Within r2SCAN+rVV10 with HSE06 band edges, bcc Nb(100) on top of rhombohedral CaPdF₆(112̄0), lattice match 2 (remark: this method failed a lab check: a barrier's change between two metals on one substrate) is found to have an electron barrier of 0.554 eV and a hole barrier of 3.88 eV.
fcc Ag(100) on top of cubic GeTe(100) was studied in r2SCAN+rVV10 with HSE06 band edges (remark: this method failed a lab check: a barrier's change between two metals on one substrate), where its electron barrier equals 0.289 eV and its hole barrier equals -0.00788 eV.
tetragonal W₅Si₃(101) on top of trigonal CaMg₂Sb₂(0001) was studied in r2SCAN+rVV10 with HSE06 band edges (remark: this method failed a lab check: a barrier's change between two metals on one substrate), where its electron barrier equals 0.460 eV and its hole barrier equals 0.714 eV.
Within r2SCAN+rVV10 with HSE06 band edges, orthorhombic RuB₂(100) on top of rhombohedral Al₂O₃(0001) (remark: this method failed a lab check: a barrier's change between two metals on one substrate) is found to have an electron barrier of 4.65 eV and a hole barrier of 3.54 eV.